Simulation summary

rev-vdW-DF2 predicts that Ge2SSe (Pmn21) has a bulk modulus of 30 GPa.